* Nb3Ir (Pm-3n, No. 223), Zr_Ir, 1 out of 8: HSE06 D(E) averaged from about 0.4 eV below to about 0.4 eV above E_F 0.549 states/eV per atom